Computed values

formula & symmetry & case & theory & result \\
\hline
InTeI & - & freestanding sheet, uniaxially strained by +3% along a shortest lattice vector & RPBE & strain energy per atom 2.952 meV atom⁻¹; uniaxial stress (tension positive) 0.526 N/m \\
TiMg$_{2}$GeO$_{6}$ & R3 & -2.4% biaxial (10-10) strain at constant perpendicular cell length & MACE-MPA-0 (machine-learned potential) & strain energy per atom 14.21 meV atom⁻¹; average of the two in-plane principal stresses (tension taken as positive) -9.681 GPa \\